First-principles data

Crystal	Space group	Case	Method	Remark	Result	measured
GeSi3	Pmma	(110) surface, 4.1 Å film, hydrogen-capped	GGA-PBEsol	-	IP 5.70 eV	-
B20 manganese monosilicide	-	-	GGA-PBE	-	N(E) within ~0.2 eV of EF 0.611 states/eV per atom; near-EF spin polarization -53.76 %; maximum spin magnetic moment on a single atom 1.037 μ_B	ordered moment 0.4 μB (cubic B20, for Mn, helimagnetic ordered state)
SiO2 (silica)	P1	Al(Si) center (site 3 of 4), 1/8 substitution	GGA-PBE	-	a-axis length 4.977 Å; b 7.190 Å; unit-cell edge length c 7.200 Å; average bond length at the dopant site (4 nearest neighbors) 1.751 Å; relative variation of the volume per atom 2.498 %	-
ordered W0.5Mo0.5S2	C2/m	nanosheet, 2-layer-thick film	DFT-LDA	-	IP 5.59 eV	-
Zn5MgO6	Cm	neutral V(Zn) center (site 2 of 5), 36-atom host supercell, chemical potentials taken from the elemental phases	SevenNet-0 (machine-learned potential)	-	formation enthalpy 5.19 eV	-
BiSbSeTe2	-	Ti(Bi) center in a sheet, 1/4 substitution	DFT-LDA	doubtful	workfunction 4.10 eV	-
Sb2S3 (antimony trisulfide)	R-3m	-	HSEsol	-	theoretical minimum direct band gap 0.480 eV	Sb2S3 (Pnma): smallest direct gap 1.72 eV (single crystal, direct, optical absorption)
chalcopyrite copper gallium sulfide	-	-	GGA-PBEsol	-	a-axis length 5.310 Å; unit-cell edge length c 10.55 Å	a = 5.36, c = 10.49 Å (tetragonal)
(110) ordered Zr0.5Hf0.5N surface	P4/mmm	11.3-Å-thick slab	GGA-PBEsol	-	average nearest-neighbor distance 2.218 Å; z_max − z_min of the slab's atomic positions 9.244 Å; shortest interatomic contact 2.143 Å	-
In4TeSe2S	P3m1	N(S) center, 1/4 substitution	PET-OMat-S+D3(BJ) (machine-learned potential)	-	energy of substitution 2.74 eV	-
(100) VTiO4 surface	P-421m	6.8-Å-thick slab	vdW-DF-cx	-	maximum spin magnetic moment on a single atom 1.420 μ_B	-
Tl	P63/mmc	(0001) surface, 13.9 Å film	PBEsol+SOC	-	N(E) within ~0.2 eV of EF 0.505 states/eV per atom	-
CuSrSb	P63/mmc	neutral Sb(Cu) center, supercell size: 24 atoms	r²SCAN	-	average outward displacement of the defect's nearest neighbors 0.337 Å; max. displacement of host atoms 0.337 Å	-
Ni2CoFe2	Imm2	-	GGA-PBEsol	doubtful: it includes the strain energy of another functional's geometry	formation energy from the elements 0.00 eV per atom	-
(100) ordered AgBr0.5I0.5 surface	C2/m	12.8-Å-thick slab	GGA-PBE	doubtful: the cells may differ in a second way, such as a distortion that only some of them made, so their differences needn't come from the stated change	γ_surf 0.00 J m⁻²	-
ordered Ge0.5Si2.5N4	I-4	neutral V(Si) center (site 2 of 2), 28-atom host supercell, chemical potentials taken from the elemental phases	SevenNet-0 (machine-learned potential)	-	formation enthalpy 10.23 eV	-
(110) chalcopyrite magnesium silicon nitride surface	-	6.5-Å-thick slab	PBE0@PBE	-	IP 6.53 eV	-
(010) Al2InPAs2 surface	Cm	4.1-Å-thick slab	HSE06@PBE	-	IP 5.99 eV	-
C (carbon)	R-3m	neutral V(C) center (site 2 of 2), supercell size: 36 atoms	rev-vdW-DF2	doubtful: the moment doesn't fit the electron count, so bands are partly filled on this k-mesh	net spin magnetic moment per cell 1.549 μ_B; maximum spin magnetic moment on a single atom 0.233 μ_B	-
cubic zinc selenide	-	neutral Zn(i) center, supercell size: 32 atoms	HSE06@PBE	-	theoretical widest gap in the density of states around EF 1.125 eV; theoretical highest occupied to lowest unoccupied eigenvalue gap 0.483 eV	undoped ZnSe (F-43m): band gap 2.58 eV (298 K, direct)
PdAl	-	(001) film, about 7 Å thick, with Hf for the outermost Al	GGA-PBEsol	-	workfunction 3.72 eV	-
(001) ordered Sn0.5Ge0.5O2 surface	P21/c	5.1-Å-thick slab	GGA-PBEsol	-	average nearest-neighbor distance 1.864 Å; z_max − z_min of the slab's atomic positions 4.213 Å; shortest interatomic contact 1.781 Å	-
(010) VTi2Zr3C6 surface	C2/m	9.6-Å-thick slab	r²SCAN	-	N(E) within ~0.2 eV of EF 0.302 states/eV per atom	-
InGaPAs	Cm	neutral P vacancy (next to 4 Ga), 36-atom cell	GGA-PBE	-	average outward displacement of the defect's nearest neighbors -0.079 Å; max. displacement of host atoms 0.587 Å	-
GeAsSe	Pnna	nanosheet, 1-layer	PBEsol+D3(BJ)	-	IP 5.68 eV	-
ordered In0.5Al0.5N	Cm	C(N) center (site 2 of 6), 1/18 substitution	HSE	-	theoretical highest occupied to lowest unoccupied eigenvalue gap 1.006 eV; net spin magnetic moment per cell 1 μ_B; maximum spin magnetic moment on a single atom 0.414 μ_B	-
C38-type manganese aluminum germanide	-	neutral Al(Mn) center, supercell size: 24 atoms	GGA-PBEsol	-	N(E) within ~0.4 eV of EF 0.530 states/eV per atom; near-EF spin polarization -33.59 %; net spin magnetic moment per cell 11.35 μ_B; maximum spin magnetic moment on a single atom 1.974 μ_B	-
manganese aluminate spinel	-	-	PW91	-	maximum spin magnetic moment on a single atom 4.493 μ_B	ordered moment 3.91 μB (cubic, for Mn, 4.2 K)
WNbS4	P-6m2	neutral W(Nb) center, supercell size: 24 atoms	optB88-vdW	-	N(E) within ~0.4 eV of EF 0.287 states/eV per atom	-
(001) Al2Si2O7 surface	C2/c	8.8-Å-thick slab	optB88-vdW	doubtful: it includes the strain energy of another functional's geometry	γ_surf 1.64 J m⁻²	-
(010) GaIn2P2As surface	Imm2	18.4-Å-thick slab	HSE06@PBE	-	theoretical minimum direct band gap 1.402 eV	-
(001) AlInO3 surface	C2/m	17.6-Å-thick slab	GGA-PBE	-	γ_surf 1.38 J m⁻²	-